Crystal; Symmetry; Case; Method; Result
CsRbMgCdSb2; Pm; 2 + 2 superlattice; r2SCAN; "mean nearest-neighbour (NN) distance of magnesium for a coordination number of 4 2.948 Å; mean nearest-neighbour (NN) distance of cadmium for a coordination number of 4 2.974 Å"
BaMgSi2SrZn; Pm; SL with (m, n) = (2, 2); r2SCAN; "mean nearest-neighbour (NN) distance of magnesium for a coordination number of 4 2.753 Å; mean nearest-neighbour (NN) distance of zinc for a coordination number of 4 2.682 Å"